{"compound": "MgHgS2", "space_group": "R3m", "system": "+3% biaxial strain in the (0001) plane, other dimensions held", "method": "PBEsol", "E_strain [meV atom⁻¹]": 17.27, "average in-plane stress (tensile positive) [GPa]": 3.688}